Computed values

compound & symmetry & theory & result \\
\hline
Ba4PbTi3O12 & Im-3m & r2SCAN meta-GGA & energy above hull 20 meV/atom; cohesive energy 5.97 eV/atom; density 6.75 g/cm³; formation energy with spin-orbit coupling -3.003 eV/atom \\
C$_{2}$H$_{8}$N$_{2}$O$_{7}$V$_{2}$Zn$_{2}$ & P2$_{1}$ & r2SCAN+U+rVV10 & energy above hull 89 meV/atom; density 3.00 g/cm³ \\